Crystal  Space group  Case  Theory  Remark  Result  expt.
Sr2MnSi2O7  P-421m  neutral vacant O site (site 1 of 3), periodic cell with 48 atoms  r²SCAN+rVV10  -  calculated largest gap near EF 2.604 eV; calculated E_LUMO − E_HOMO 2.604 eV  -
CaPt4Ge2  P42/mnm  (001) slab, thickness t = 9.8 Å  r²SCAN  -  γ_surf 1.42 J/m^2  -
δ′-dititanium nitride  -  Si atom occupying a Ti lattice site, dopant: Si, 12.5%  MS2  -  average DOS within approximately ±0.4 eV of the Fermi level 0.499 states/eV per atom  -
Ba6Ni5O15  R32  -  optB88-vdW  -  maximum spin magnetic moment on a single atom 1.480 μB  -
nine-layer rhombohedral barium ruthenate  -  Y atom occupying a Ba lattice site (site 2 of 2), 1/6 substitution  PET-OMAD-S (machine-learned potential)  -  substitution energy -0.71 eV  -
MoCo  Pmma  -  GGA-PBEsol  -  average DOS within approximately ±0.4 eV of the Fermi level 0.984 states/eV per atom  -
NaTlS3  Cm  As atom occupying a S lattice site (next to 2 S), 1/18 substitution  r²SCAN  -  substitution energy 0.08 eV  -
SnPtS3Se  Cm  neutral S antisite on the Se site, 36-atom supercell, elemental reference states  HSE06+D3(BJ)  doubtful: it includes the strain energy of another functional's geometry  defect formation energy -0.20 eV  -
Zr3TiN4  C2/m  O substituting for N (next to 2 Ti and 4 Zr), 12.5% O  HSE12s  -  average DOS within approximately ±0.4 eV of the Fermi level 0.288 states/eV per atom  -
BaPtBi3  Pmn21  (010) slab, thickness t = 6.5 Å  HSE  -  average DOS within approximately ±0.2 eV of the Fermi level 0.620 states/eV per atom  -
KIrS2  R3m  Sb substituting for S (site 1 of 2), 1 in 14  r²SCAN+D3(BJ)  -  substitution energy 2.57 eV  -
Si5Ge4Sn  C2  -  HSE  doubtful: differences from other cells or methods may come from unequal k-meshes, smearings or other settings  calculated largest gap near EF 0.952 eV  -
alpha-osmium tetraphosphide  P21/c  neutral vacant P site (next to 2 Os and 2 P), periodic cell with 30 atoms  DD-r²SCANH  doubtful: the moment doesn't fit the electron count, so bands are partly filled on this k-mesh  calculated largest gap near EF 0.210 eV; calculated E_LUMO − E_HOMO 0.000 eV; total spin moment ms of the cell 0.500 μB; maximum spin magnetic moment on a single atom 0.125 μB  undoped OsP4 (r, CdP4 type, P21/c): band gap = 0.4 eV (powder, 300 to 500 K, thermal gap, twice the resistivity activation energy, resistivity vs temperature)
ZrAu2Ga  Fm-3m  -  GGA-PBEsol  -  wavenumber of the lowest-lying optical phonon at the Brillouin zone centre (negative if imaginary) 86.21 cm⁻¹  -
HfNbAg  P4/nmm  (100) slab, thickness t = 8.5 Å  r²SCAN+SOC  -  average DOS within approximately ±0.2 eV of the Fermi level 0.793 states/eV per atom  -
FeIr2Rh  Pmm2  (110) surface, 8.7 Å film  HSE  not the ground state; doubtful  electron work function 5.15 eV  -